{"formula": "Ag2CdGeTeSe3", "sg": "No. 8", "xc": "r2SCAN+SOC", "remark": "The undoped crystal's own electrons and holes change the coefficient by 10 μV/K or more up to 10¹⁸ per cm³ at 300 K, up to 10¹⁹ at 600 K and up to 10²⁰ at 900 K, and the second set's often at heavier doping and lower temperature too. Those values, of which some even have their sign reversed, hang on the gap, and on giving electrons and holes the same relaxation time. r2SCAN usually makes a gap too narrow. HSE06 gives these bands a gap of 0.65 eV", "intrinsic electron or hole concentration at room temperature [per cm³]": 9.7e+16, "intrinsic electron or hole concentration at 600 K [per cm³]": 1.8e+18, "intrinsic electron or hole concentration at 900 K [per cm³]": 7.3e+18}
{"formula": "LaC6N9", "sg": "No. 63", "xc": "r²SCAN", "La root mean square displacement (1D RMSD) at 298 K [Å]": 0.105, "C root mean square displacement (1D RMSD) at 298 K [Å]": 0.139, "N root mean square displacement (1D RMSD) at 298 K [Å]": 0.162}
{"formula": "Ag2CdSnTe2Se2", "sg": "No. 42", "xc": "r2SCAN+SOC", "remark": "The undoped crystal's own electrons and holes change the coefficient by 10 μV/K or more up to 10¹⁹ per cm³ at 300 K, up to 10²⁰ at 600 K and up to 10²⁰ at 900 K, and the second set's often at heavier doping and lower temperature too. Those values, of which some even have their sign reversed, hang on the gap, and on giving electrons and holes the same relaxation time. r2SCAN usually makes a gap too narrow. HSE06 gives these bands a gap of 0.35 eV", "a-axis electrical conductivity per relaxation time σ/τ of the undoped material at room temperature [×10¹⁸ per Ω m s]": 0.77, "a-axis electrical conductivity per relaxation time σ/τ of the undoped material at 600 K [×10¹⁸ per Ω m s]": 2.3, "a-axis electrical conductivity per relaxation time σ/τ of the undoped material at 900 K [×10¹⁸ per Ω m s]": 4.8, "intrinsic b-axis conductivity per unit relaxation time (σ_b/τ) at room temperature [×10¹⁸ per Ω m s]": 0.35, "intrinsic b-axis conductivity per unit relaxation time (σ_b/τ) at T = 600 K [×10¹⁸ per Ω m s]": 1.2, "intrinsic b-axis conductivity per unit relaxation time (σ_b/τ) at T = 900 K [×10¹⁸ per Ω m s]": 2.4}
{"formula": "delafossite CuInO2", "sg": "R-3m", "xc": "r²SCAN", "ion-clamped dielectric constant": 4.99, "ε_0 − ε_∞": 3.23, "index of refraction (n)": 2.23, "birefringence": 0.203, "optical reflectivity at photon energies below E_g": 0.146, "electronic polarizability [Å³ per formula unit]": 7.45}
{"formula": "Sr2ZnIrO6", "sg": "No. 87", "xc": "r²SCAN", "net magnetic moment μ [μB/atom]": 0.0}
{"formula": "SrMnRhO6", "sg": "No. 149", "case": "absolute temperature 600 K", "xc": "r²SCAN", "median group velocity of heat-carrying phonons along the direction of lowest thermal conductivity [km/s]": 1.9, "median lifetime of the phonons responsible for heat conduction along the hardest heat-flow direction [ps]": 4.6}
{"formula": "HfAuGa", "sg": "No. 216", "xc": "r²SCAN", "vibrational Helmholtz free energy at 50 K [meV atom⁻¹]": 25, "vibrational Helmholtz free energy at 100 K [meV atom⁻¹]": 20, "vibrational Helmholtz free energy at 200 K [meV atom⁻¹]": -2, "vibrational Helmholtz free energy at 298 K [meV atom⁻¹]": -36, "vibrational Helmholtz free energy at 600 K [meV atom⁻¹]": -183, "vibrational Helmholtz free energy at 1000 K [meV atom⁻¹]": -437}
{"formula": "Mg3CdO4", "sg": "Pmmm", "case": "at 300 K", "xc": "r²SCAN", "percentage ratio of third-order to harmonic forces under classical thermal sampling": 14, "percentage contribution of four-phonon processes to the scattering of heat-carrying phonons": 11, "percent of lattice heat conduction due to interband phonon tunneling": 6}